{"formula": "cubic Al1 Co6 Ti1", "sg": "Fm3̄m", "case": "(331) surface plane", "xc": "r²SCAN", "γ_surf [J/m^2]": 2.5}
{"formula": "GaTi4O3", "sg": "P-3m1", "xc": "r²SCAN", "magnetic moment per atom [μB/atom]": 0.0}
{"formula": "rhombohedral B9 C2 N9", "sg": "R3m", "xc": "G₀W₀@r2SCAN", "smallest direct bandgap in single-shot GW (G₀W₀) with spin–orbit effects [eV]": 7.80, "theoretical direct QP gap minus fundamental QP gap (G_0W_0, SOC included) [eV]": 1.97}
{"formula": "Ba3SrGe2", "sg": "P21/m", "case": "(100) surface", "xc": "r²SCAN", "ionization potential [eV]": 1.6}